Calculated properties

formula	space group	method	reflectance (450 nm) [%]	reflectance (550 nm) [%]	reflectance (633 nm) [%]	reflectance (650 nm) [%]
Pt6Cu5Ge	Cmmm	r²SCAN	56	56	59	59
Ti3CN2	Immm	r²SCAN	29	25	29	34
GeInSr	Pnma, #62	r²SCAN	53	52	51	51
Al2CuSiSr	I4mm, #107	r²SCAN	57	52	44	43
AuIr3Y4	P4/mmm, #123	r²SCAN	37	42	56	58
CaPdTe	P63mc, #186	r²SCAN	43	46	41	40
AlMnNiRu	F-43m, #216	r²SCAN	48	54	60	60
H2Pu	Fm-3m, #225	r²SCAN	25	31	42	43